TiO (titanium monoxide) in P-62m, under biaxial strain of -1.6% in the (10-10) plane by AM05+U -> density of states within about 0.2 eV of the Fermi level 0.112 states/eV per atom, energy relative to the unstrained cell 8.028 meV/atom, mean in-plane stress, positive in tension -7.297 GPa
BaZnGe in P-6m2 by PBEsol -> density of states within about 0.2 eV of the Fermi level 0.542 states/eV per atom, mean Fermi velocity 2.029 10⁵ m/s, shear modulus (Hill average) 30.98 GPa, Young's modulus (Hill average) 75.91 GPa, elastic constant C11 98.69 GPa, elastic constant C12 31.10 GPa
V2WMo in Fm-3m, pressurized to 3 GPa by PBEsol -> density of states within about 0.2 eV of the Fermi level 0.695 states/eV per atom, mean Fermi velocity 6.434 10⁵ m/s
IrPdCuGa in F-43m, pressurized to 10 GPa by LDA -> density of states within about 0.2 eV of the Fermi level 0.323 states/eV per atom, mean Fermi velocity 5.984 10⁵ m/s
Ti4RhCu in Cmmm by r²SCAN+SOC -> density of states within about 0.2 eV of the Fermi level 0.506 states/eV per atom
RuAl7 in P-1 by HSE06 -> density of states within about 0.2 eV of the Fermi level 0.374 states/eV per atom
PdSnBi2 in Cmmm by r²SCAN+SOC -> density of states within about 0.2 eV of the Fermi level 0.542 states/eV per atom
PdPt2Bi2 in R-3m, +2% biaxial strain in the (0001) plane, other dimensions held by OFR2 -> density of states within about 0.2 eV of the Fermi level 0.442 states/eV per atom, energy relative to the unstrained cell 13.86 meV/atom, mean in-plane stress, positive in tension 5.010 GPa
Zr6PtSb2 in P-62m, +3.6% biaxial strain in the (11-20) plane, other dimensions held by r²SCAN+SOC -> density of states within about 0.2 eV of the Fermi level 0.700 states/eV per atom, energy relative to the unstrained cell 45.32 meV/atom, mean in-plane stress, positive in tension 8.473 GPa
Pb7Si3 in R3m by PBEsol -> density of states within about 0.2 eV of the Fermi level 0.441 states/eV per atom
GeIn2S2Te2 in R3m, on the lattice of SnIn2S2Te2 by optB88-vdW -> density of states within about 0.2 eV of the Fermi level 0.308 states/eV per atom
La2Cu3Ge in Pmm2 by HSE06 -> density of states within about 0.2 eV of the Fermi level 0.465 states/eV per atom
YRhZn in Cmcm by r2SCAN -> density of states within about 0.2 eV of the Fermi level 0.481 states/eV per atom, Drude plasma energy (mean over directions) 4.168 eV, resistivity times mean free path, ρλ (mean over directions) 15.11 10⁻¹⁶ Ω m²
La2Co4Ge3As in Amm2, on the lattice of La2Co4Sb3As by r2SCAN -> density of states within about 0.2 eV of the Fermi level 0.644 states/eV per atom, spin polarisation near the Fermi level -8.93 %, largest spin moment on one atom 1.196 μB
Zr2Mo3Ir in R-3m, under +3% shear between [11-20] and [1-100] by r²SCAN+SOC -> density of states within about 0.2 eV of the Fermi level 0.707 states/eV per atom
CaAg2 in Imma by HISS -> density of states within about 0.2 eV of the Fermi level 0.321 states/eV per atom
VZr2S3Se3 in P3m1 by PBEsol -> density of states within about 0.2 eV of the Fermi level 0.338 states/eV per atom, spin polarisation near the Fermi level 79.42 %, largest spin moment on one atom 1.547 μB
GaBiS2 in P2/c by r2SCAN -> density of states within about 0.2 eV of the Fermi level 0.111 states/eV per atom
NbCoRuSi2 in I-4m2 by TM -> density of states within about 0.2 eV of the Fermi level 0.587 states/eV per atom
HfGa2 in Cmcm by r2SCAN -> density of states within about 0.2 eV of the Fermi level 0.462 states/eV per atom
IrPt5 in C2/m by LDA -> density of states within about 0.2 eV of the Fermi level 1.575 states/eV per atom
MnCo4Ga3 in R-3m, under biaxial strain of -2.4% in the (0001) plane by PBEsol -> density of states within about 0.2 eV of the Fermi level 0.518 states/eV per atom, spin polarisation near the Fermi level 51.79 %, largest spin moment on one atom 2.802 μB, energy relative to the unstrained cell 18.31 meV/atom, mean in-plane stress, positive in tension -11.09 GPa
α-tin in Fd-3m, under biaxial strain of +1% in the (111) plane by mBEEF -> density of states within about 0.2 eV of the Fermi level 0.053 states/eV per atom, energy relative to the unstrained cell 1.468 meV/atom, mean in-plane stress, positive in tension 0.815 GPa
CaLa2Te3 in P-3m1, under +5.4% shear between [0001] and [1-100] by AM05 -> density of states within about 0.2 eV of the Fermi level 0.432 states/eV per atom, energy relative to the unstrained cell 13.40 meV/atom, shear stress 2.494 GPa